{"compound": "hexagonal MnNb₂N₃ (manganese niobium nitride)", "space_group": "No. 193", "method": "DFT (r2SCAN)", "calculated density [g/cm3]": 7.46, "decomposition energy ΔE_d (compound minus competing phases) [meV/atom]": -6, "cohesive energy [eV/atom]": 6.18, "D(E_F) [per eV per atom]": 0.02}
{"compound": "tetragonal Sr₄Mo₃O₁₀ (strontium molybdenum oxide)", "space_group": "No. 139", "method": "r2SCAN+DMFT at 600 K, paramagnetic", "largest unscreened (instantaneous) local moment along one axis within DMFT [Bohr magnetons]": 1.80, "maximum persistent local moment μ_loc (one Cartesian component, paramagnetic DMFT) [Bohr magnetons]": 0.67, "energy gap from paramagnetic DMFT [eV]": 0.0}